{"formula": "trichromium silicide", "sg": "#225", "case": "-1.6% uniaxial strain along [001]", "xc": "PBEsol", "DOS within ~0.2 eV of EF [states/eV per atom]": 0.860, "mean Fermi velocity ⟨vF⟩ [10⁵ m/s]": 2.958, "spin polarisation near the Fermi level [%]": -2.09, "highest spin magnetic moment among all atomic sites [μB]": 0.557, "E_strained − E_unstrained [meV per atom]": 1.570, "uniaxial stress σ (positive in tension) [GPa]": -2.389}
{"formula": "CuGaSiO4", "sg": "#74", "xc": "HSE12s", "computed energy band gap [eV]": 1.59}
{"formula": "HfTa2N", "sg": "#129", "xc": "vdW-DF", "ΔHf [eV atom⁻¹]": -0.91}
{"formula": "SrCu4P2", "sg": "#166", "xc": "HISS", "DOS within ~0.2 eV of EF [states/eV per atom]": 0.069}